DFT results

Calculations on MgCdZnTeO6 in R3 with r²SCAN+D3(BJ)-ATM yield a hole conductivity effective mass (directional harmonic mean) of 2.382 m_e.

With PBEsol, we obtain for Ba5Bi2OS in P4/mmm, No. 123 a hole conductivity effective mass (directional harmonic mean) of 0.164 m_e, a G_VRH of 21.17 GPa, a Young's modulus (Voigt–Reuss–Hill average) of 53.24 GPa, an elastic stiffness coefficient c11 of 69.51 GPa and an elastic stiffness coefficient c12 of 19.25 GPa.

With PBEsol, we obtain for K2NaH2F in Cm, No. 8 a hole conductivity effective mass (directional harmonic mean) of 3.695 m_e, a G_VRH of 14.41 GPa, a Young's modulus (Voigt–Reuss–Hill average) of 35.17 GPa, a highest phonon frequency at q = 0 for the cell used in the calculation of 878.9 1/cm, a mixing energy relative to K3H2F and Na3H2F in the P-3m1 structure of 30.93 meV per atom and a ν (Hill average) of 0.220.

Calculations on Rb4Pd2Se3S in Cm, No. 8 with HSE06 (remark: doubtful) yield a hole conductivity effective mass (directional harmonic mean) of 0.851 m_e.

Calculations on Ba3MoO6 in C2/m, No. 12 with r²SCAN+D3(BJ)-ATM yield a hole conductivity effective mass (directional harmonic mean) of 1.861 m_e.

With r²SCAN, we obtain for Cd2AsI in I-42d a hole conductivity effective mass (directional harmonic mean) of 0.625 m_e.

Calculations on HfPt2S3Se3 in Cm with vdW-DF3-opt2 yield a hole conductivity effective mass (directional harmonic mean) of 0.314 m_e.

Calculations on Na2SeI4 in I4/mmm, No. 139 with optB88-vdW yield a hole conductivity effective mass (directional harmonic mean) of 1.539 m_e.

Calculations on Y2LuF3Br6 in C2/m, No. 12 with vdW-DF yield a hole conductivity effective mass (directional harmonic mean) of 2.016 m_e, a highest phonon frequency at q = 0 for the cell used in the calculation of 475.0 1/cm and a mixing energy relative to YFBr2 and LuFBr2 in the Immm structure of -0.113 meV per atom.

With r²SCAN+rVV10, we obtain for MgGa2SnO6 in P-3m1, No. 164 a hole conductivity effective mass (directional harmonic mean) of 1.275 m_e.

Calculations on CdAl2O4 in Pnma, No. 62 with r²SCAN (remark: doubtful) yield a hole conductivity effective mass (directional harmonic mean) of 3.148 m_e.

Calculations on KN3 in R-3m with mBJ (remark: doubtful) yield a hole conductivity effective mass (directional harmonic mean) of 3.829 m_e.

Calculations on Be2Hg2Se3S in Pm, No. 6 with r²SCAN yield a hole conductivity effective mass (directional harmonic mean) of 0.341 m_e and a highest phonon frequency at q = 0 for the cell used in the calculation of 546.6 1/cm.

Calculations on In4GaP2As3 in R3m, No. 160 with r²SCAN yield a hole conductivity effective mass (directional harmonic mean) of 0.079 m_e.

Calculations on SrCaMgAsBi in Cmc21, No. 36 with vdW-DF3-opt2 yield a hole conductivity effective mass (directional harmonic mean) of 0.269 m_e.

Calculations on ZrRuFeGe in F-43m, No. 216 with r²SCAN+rVV10 yield a hole conductivity effective mass (directional harmonic mean) of 0.211 m_e.

Calculations on LiLuSTe in P3m1, No. 156 with LDA+SOC yield a hole conductivity effective mass (directional harmonic mean) of 0.275 m_e.

Calculations on AgSr2Br5 in C2/c with PBEsol (remark: doubtful) yield a hole conductivity effective mass (directional harmonic mean) of 0.849 m_e.

With LDA, we obtain for CaPtH4 in Immm, No. 71 a hole conductivity effective mass (directional harmonic mean) of 0.425 m_e.

With r²SCAN, we obtain for CsLiPbF6 in P312 (remark: doubtful: two programs disagree under PBEsol) a hole conductivity effective mass (directional harmonic mean) of 3.110 m_e.

Calculations on MgMoO4 in Cmcm, No. 63 with LDA yield a hole conductivity effective mass (directional harmonic mean) of 1.373 m_e.

Calculations on Cd2Zn2SSe3 in P3m1, No. 156 with LDA yield a hole conductivity effective mass (directional harmonic mean) of 0.250 m_e, a G_VRH of 21.73 GPa, a Young's modulus (Voigt–Reuss–Hill average) of 58.70 GPa, an elastic stiffness coefficient c11 of 93.93 GPa and an elastic stiffness coefficient c12 of 51.43 GPa.

Calculations on RbAgGaF5 in Pmmm with r²SCAN+D4 (remark: doubtful) yield a hole conductivity effective mass (directional harmonic mean) of 6.953 m_e.

With mBEEF, we obtain for K2Mg2PAs in P4mm, No. 99 (remark: doubtful) a hole conductivity effective mass (directional harmonic mean) of 0.784 m_e.